We ran MS0 on a Ru_Fe center (site 3 of 3) in Fe3Co3Ni4 in P3m1 (11.1% Ru) and found that its density of states within about 0.4 eV of the Fermi level is 0.766 states/eV per atom, its spin polarisation near the Fermi level is -47.83 %, its net spin moment of the cell is 45.33 μB and its largest spin moment on one atom is 2.707 μB.

We ran rev-vdW-DF2 on a V_Sr⁰ center (3-fold site) in Sr5Pd2Sn in Fmmm (32-atom cell) and found that its density of states within about 0.4 eV of the Fermi level is 0.505 states/eV per atom.

When Fe substituting for Co in ScMnCo2C in P2/m (1 in 12) is calculated with PBEsol, the density of states within about 0.4 eV of the Fermi level is 0.776 states/eV per atom, the spin polarisation near the Fermi level is -42.45 %, the net spin moment of the cell is 12.63 μB and the largest spin moment on one atom is 1.224 μB.

When Ba3Mg2In7 in C2/m is calculated with vdW-DF2, the density of states within about 0.4 eV of the Fermi level is 0.486 states/eV per atom.

We ran PBEsol on Pt2Ag in I41/amd (remark: doubtful) and found that its density of states within about 0.4 eV of the Fermi level is 0.395 states/eV per atom.

We ran r2SCAN on Pb substituting for Bi in YbAgBi in P63mc (1 in 12) (remark: doubtful: the average over energy may be far from the value at the Fermi level itself, and can even change the other way) and found that its density of states within about 0.4 eV of the Fermi level is 4.556 states/eV per atom.

When Hf4Zr4CN in C2/m is calculated with BEEF-vdW, the density of states within about 0.4 eV of the Fermi level is 0.869 states/eV per atom and the energy of mixing from Hf2Zr2N and Hf2Zr2C in the P-3m1 structure is -10.18 meV/atom.

When a neutral Ti vacancy (8-fold site) in Ti5P3 in P63/mcm (32-atom cell) is calculated with r2SCAN, the density of states within about 0.4 eV of the Fermi level is 0.796 states/eV per atom.